crystal & space group & system & functional & theoretical widest DOS gap near the Fermi level E_F [eV] & theoretical E_LUMO − E_HOMO [eV] \\
\hline
BaO8P2Th & C2/c & neutral thorium vacancy, 48-atom cell & r²SCAN+D4 & 4.893 & 0.102 \\
Rb2S3Si & C2/m & - & HISS+SOC & 4.436 & 4.436 \\